Computed values

According to r2SCAN, neutral Va_Si (site 2 of 3) in La2Pt3GaSi4 (P-4m2, #115) (supercell size: 30 atoms) has a density of states within about 0.4 eV of the Fermi energy of 0.362 states/eV per atom.

According to mBEEF, neutral Mo_Al in Mo6PtAl (P-4m2, #115) (supercell size: 32 atoms) has a density of states within about 0.4 eV of the Fermi energy of 0.742 states/eV per atom.